Q: What does LAK on r2SCAN geometries give for an O atom (bonded to 1 In and 2 Ga; 3.60 Å from the defect) at an O vacancy with one H 2.9 Å away (charge -1; as H on metal; the missing O was bonded to 4 Ga; the metals nearest to the vacant site are Ga at 1.4 Å, Ga at 1.5 Å, Ga at 2.4 Å, Ga at 3.5 Å and Ga at 3.8 Å) in amorphous In-Ga oxide (In:Ga = 1:5) (remark: such values missed their lab check; a learned potential made the glass; metals trap two of the electrons, and in HSE06 such forms are almost never as stable as charge +1)?
A: The ¹⁷O NMR quadrupolar coupling parameter C_Q is 5.27 MHz.

Task: estimate the r2SCAN result for an O atom (bonded to 2 In and 1 Ga; 3.37 Å from the defect) at an O vacancy holding two H (charge 0; as two H on metals; the missing O was bonded to 2 In and 2 Ga; nearest metals Ga at 2.0 Å, Ga at 2.0 Å, In at 2.6 Å, In at 2.6 Å and Ga at 3.5 Å) in non-crystalline In-Ga oxide of metal composition In:Ga = 2:1 (remark: such values missed their lab check; a learned potential made the glass).
Answer: ¹⁷O NMR quadrupolar coupling parameter C_Q 4.98 MHz and asymmetry parameter η of the electric field gradient tensor 0.06

Q: What does LAK on r2SCAN geometries give for an O atom (bonded to 3 Ga; 2.55 Å from the defect) at interstitial H (charge -1; as H on metal; nearest metals Zn at 1.6 Å, Ga at 1.8 Å, Ga at 2.4 Å, Ga at 2.8 Å and Ga at 2.9 Å) in amorphous InGaZnO_x (In/Ga/Zn molar ratio 1/4/1) (remark: such values missed their lab check; a learned potential made the glass; usually not the lowest form at this charge; includes a lasting rearrangement of the glass)?
A: The ¹⁷O NMR quadrupolar coupling parameter C_Q is 6.11 MHz.

Q: What does HSE06 on r2SCAN geometries give for an O atom (bonded to 3 In; 3.10 Å from the defect) at an O vacancy holding one H (charge -1; as H on metal; the missing O was bonded to 3 In and 1 Ga; nearest metals Ga at 1.8 Å, In at 2.2 Å, In at 2.4 Å, In at 2.7 Å and Ga at 2.8 Å) in non-crystalline In-Ga oxide of metal composition In:Ga = 1:2 (remark: such values missed their lab check; a learned potential made the glass; metals trap two of the electrons, and in HSE06 such forms are almost never as stable as charge +1; includes a lasting rearrangement of the glass)?
A: The ¹⁷O NMR quadrupolar coupling parameter C_Q is 5.74 MHz.

Q: What does HSE06 on r2SCAN geometries give for an O atom (bonded to 2 Ga and 1 Zn; 3.40 Å from the defect) at an O vacancy holding two H (charge +2; as one H on metal and a hydroxyl; the missing O was bonded to 3 Ga; nearest metals Ga at 1.9 Å, Ga at 2.0 Å, Ga at 2.1 Å, Zn at 3.0 Å and Ga at 3.1 Å) in amorphous Ga-Zn oxide (Ga:Zn = 5:1) (remark: such values missed their lab check; a learned potential made the glass; the sign means little, as η is near 1)?
A: The ¹⁷O NMR quadrupolar coupling parameter C_Q is 4.15 MHz.

Q: What does HSE06 on r2SCAN geometries give for an O atom (bonded to 1 In and 2 Ga; 2.93 Å from the defect) at interstitial H (charge -1; as a hydroxyl; nearest metals Ga at 2.4 Å, Ga at 2.6 Å, Ga at 2.6 Å, In at 2.7 Å and In at 3.4 Å) in non-crystalline In-Ga oxide of metal composition In:Ga = 1:1 (remark: such values missed their lab check; a learned potential made the glass; metals trap two of the electrons, and in HSE06 such forms are almost never as stable as charge +1)?
A: The ¹⁷O NMR quadrupolar coupling parameter C_Q is 4.46 MHz.

Task: estimate the r2SCAN result for an O atom (bonded to 3 In and 1 Zn; 2.70 Å from the defect) at an O vacancy holding one H (charge -1; as H on metal; the missing O was bonded to 4 In; nearest metals In at 2.0 Å, In at 2.2 Å, In at 2.3 Å, In at 2.4 Å and Zn at 3.3 Å) in non-crystalline In-Zn oxide of metal composition In:Zn = 5:1 (remark: such values missed their lab check; a learned potential made the glass; it may ionize in a larger cell; metals trap two of the electrons, and in HSE06 such forms are almost never as stable as charge +1; the sign means little, as η is near 1).
Answer: ¹⁷O NMR quadrupolar coupling parameter C_Q 2.00 MHz and asymmetry parameter η of the electric field gradient tensor 0.92

Q: What does HSE06 on r2SCAN geometries give for an O atom (bonded to 3 In; to 2 In and 1 Ga without the defect; 2.27 Å from the defect) at an O vacancy (charge 0; the missing O was bonded to 2 In and 2 Ga; nearest metals Ga at 1.7 Å, Ga at 1.8 Å, In at 2.0 Å, In at 2.4 Å and In at 3.5 Å) in amorphous InGaZnO_x (In/Ga/Zn molar ratio 3/2/1) (remark: such values missed their lab check; a learned potential made the glass; includes a lasting rearrangement of the glass)?
A: The ¹⁷O NMR quadrupolar coupling parameter C_Q is 5.76 MHz.

Task: estimate the LAK on r2SCAN geometries result for an O atom (bonded to 2 Ga and 1 Zn at 1.83 to 1.97 Å) in non-crystalline Ga-Zn oxide of metal composition Ga:Zn = 1:1 (quenched sample no. 4, free of defects) (remark: such values missed their lab check; a learned potential made the glass).
Answer: ¹⁷O NMR quadrupolar coupling parameter C_Q 4.41 MHz

Q: What does HSE06 on r2SCAN geometries give for an O atom (bonded to 3 Ga; 3.99 Å from the defect) at interstitial H (charge -1; as H on metal; nearest metals Zn at 1.7 Å, Zn at 1.7 Å, Ga at 2.5 Å, Ga at 3.1 Å and Ga at 3.3 Å) in amorphous Ga-Zn oxide (Ga:Zn = 2:1) (remark: such values missed their lab check; a learned potential made the glass; usually not the lowest form at this charge; includes a lasting rearrangement of the glass)?
A: The ¹⁷O NMR quadrupolar coupling parameter C_Q is 5.43 MHz.

Task: estimate the r2SCAN with semicore states result for an O atom (bonded to 4 Zn at 1.93 to 2.01 Å) in amorphous Ga-Zn oxide (Ga:Zn = 1:5) (defect-free, quenched sample 7) (remark: such values missed their lab check; a learned potential made the glass).
Answer: ¹⁷O NMR quadrupolar coupling parameter C_Q -2.83 MHz

Task: estimate the LAK on r2SCAN geometries result for an O atom (bonded to 1 Ga and 2 Zn; 3.79 Å from the defect) at an O vacancy holding one H (charge +1; as H on metal; the missing O was bonded to 2 Ga and 1 Zn; nearest metals Ga at 1.7 Å, Ga at 1.7 Å, Zn at 2.6 Å, Ga at 3.5 Å and Zn at 3.5 Å) in amorphous InGaZnO_x (In/Ga/Zn molar ratio 2/3/1) (remark: such values missed their lab check; a learned potential made the glass; includes a lasting rearrangement of the glass).
Answer: ¹⁷O NMR quadrupolar coupling parameter C_Q -2.74 MHz

Task: estimate the HSE06 on r2SCAN geometries result for an O atom (bonded to 2 Ga and 1 Zn; 2.61 Å from the defect) at an O vacancy (charge +2; the missing O was bonded to 2 Ga and 1 Zn; nearest metals Ga at 2.0 Å, Zn at 2.5 Å, Zn at 3.1 Å, Ga at 3.2 Å and Zn at 3.4 Å) in amorphous InGaZnO_x (In/Ga/Zn molar ratio 1/3/6) (remark: such values missed their lab check; a learned potential made the glass; includes a lasting rearrangement of the glass).
Answer: ¹⁷O NMR quadrupolar coupling parameter C_Q 5.18 MHz

Task: estimate the HSE06 on r2SCAN geometries result for an O atom (neighbours Zn at 1.93 Å (which has 4 O), Zn at 2.01 Å (5 O), Zn at 2.10 Å (4 O), In at 2.14 Å (5 O); 2.03 Å from the defect) at an O vacancy (charge +2; the missing O was bonded to 2 In and 2 Zn; nearest metals In at 2.4 Å, In at 2.4 Å, Zn at 2.5 Å, Zn at 2.5 Å and Zn at 2.8 Å) in non-crystalline In-Zn oxide of metal composition In:Zn = 1:2 (remark: such values missed their lab check; a learned potential made the glass; includes a lasting rearrangement of the glass).
Answer: ¹⁷O NMR quadrupolar coupling parameter C_Q 3.41 MHz and asymmetry parameter η of the electric field gradient tensor 0.86

Task: estimate the HSE06 on r2SCAN geometries result for an O atom (bonded to 1 In and 2 Zn; to 2 In and 2 Zn without the defect; 2.26 Å from the defect) at interstitial H (charge -1; as a hydroxyl; nearest metals Zn at 2.3 Å, In at 2.5 Å, In at 2.7 Å, In at 2.8 Å and In at 2.9 Å) in non-crystalline In-Zn oxide of metal composition In:Zn = 2:1 (remark: such values missed their lab check; a learned potential made the glass; it may ionize in a larger cell; metals trap two of the electrons, and in HSE06 such forms are almost never as stable as charge +1).
Answer: ¹⁷O NMR quadrupolar coupling parameter C_Q 4.57 MHz

Task: estimate the r2SCAN result for an O atom (bonded to 1 In, 1 Ga and 2 Zn; 2.91 Å from the defect) at interstitial H (charge -1; as a hydroxyl; nearest metals Ga at 2.3 Å, Ga at 2.5 Å, Ga at 2.6 Å, Zn at 2.6 Å and In at 2.6 Å) in amorphous InGaZnO_x (In/Ga/Zn molar ratio 2/1/2) (remark: such values missed their lab check; a learned potential made the glass; metals trap two of the electrons, and in HSE06 such forms are almost never as stable as charge +1; includes a lasting rearrangement of the glass; the sign means little, as η is near 1).
Answer: ¹⁷O NMR quadrupolar coupling parameter C_Q 3.94 MHz and asymmetry parameter η of the electric field gradient tensor 0.92